With r²SCAN+rVV10, we obtain for Cs2NaAs in Cmcm an E_form of -0.48 eV per atom. Calculations on Cs6Cu3MnTa2Se4S8 in Fddd with r²SCAN yield an E_form of -1.18 eV per atom. Calculations on AgAlSi2As4 in I-4 with HSE06+D3 yield an E_form of -0.14 eV per atom. Calculations on Cs2NaLi4SbTe2 in R3m with HSE06+D3 yield an E_form of -1.00 eV per atom.